Simulation summary

DFT (r2SCAN) predicts that C interstitial migration in divanadium nitride (#162) (on the way C takes a site of N and pushes that atom out, at the highest saddle for diffusion in three dimensions, C next to 6 V) has a shortest C-V distance of 1.80 Å, a distance of C from the nearest ideal V site of 1.36 Å and a length of C's hop of 2.82 Å.